Computed values

Formula  System  Functional  Remark  Result
AlMe2Cl adsorbed on bare monoclinic WO3(001)  coverage 0.92 × 10¹⁴ cm⁻², molecular state  RPBE-D3//r2SCAN+rVV10  not checked against measurements; counts from the monomer, though the vapour can be largely dimers; at best metastable, as a reacted form is lower in r2SCAN+rVV10  E_ads (negative for stable adsorption) -1.13 eV
NF3 adsorbed on fluorinated monoclinic HfO2(001), with 7.6 bridging F per nm²  coverage 0.95 per nm², intact  RPBE-D3//r2SCAN+rVV10  not checked against measurements; one of several forms of this termination; the surface is metastable, as it has a lower form; at best metastable, as a reacted form is lower in r2SCAN+rVV10  E_ads (negative for stable adsorption) -0.16 eV
Ru(acac)3 adsorbed on Al-terminated RuAl(100)  acac: acetylacetonate  RPBE//rev-vdW-DF2  the same calculation in rev-vdW-DF2 missed its lab check  adsorption energy (negative values indicate binding) -0.87 eV; E_f (vs. Ru(s), CH₄(g), H₂O(g), H₂(g)) 19.10 eV
Ti(CH3)Cl3 adsorbed on Al-terminated γ-TiAl(110)  -  r2SCAN+rVV10//rev-vdW-DF2  the same calculation in rev-vdW-DF2 missed its lab check; the slab's lower magnetic state isn't used  adsorption energy (negative values indicate binding) -2.51 eV; E_f (vs. Ti(s), CH₄(g), HCl(g), H₂(g)) -5.66 eV
PCl₃ adsorbed on Si(100)-(2×1) with one OH and one H per dimer, all OH on the same side of the row  coverage 0.85 × 10¹⁴ cm⁻², molecular state  rev-vdW-DF2//r2SCAN+rVV10  not checked against measurements; at best metastable, as a reacted form is lower in r2SCAN+rVV10  E_ads (negative for stable adsorption) -0.44 eV
AlCl₃ adsorbed on monolayer WSe₂ (freestanding)  coverage 0.66 × 10¹⁴ cm⁻², molecular state  ωB97M-V//r2SCAN+rVV10  not checked against measurements; counts from the monomer, though the vapour can be largely dimers  E_ads (negative for stable adsorption) -0.82 eV
bis(1,4-di-tert-butyl-1,4-diazabutadiene)cobalt adsorbed on hydroxylated α-Al2O3(0001), with 15.3 bridging OH per nm²  coverage 0.73 × 10¹⁴ cm⁻², molecular state  r2SCAN+rVV10  not checked against measurements  E_ads (negative for stable adsorption) -1.11 eV
PH3 adsorbed on Si-terminated PtSi(011) (axes b < a < c)  -  r2SCAN+rVV10//rev-vdW-DF2  the same calculation in rev-vdW-DF2 missed its lab check  adsorption energy (negative values indicate binding) -1.00 eV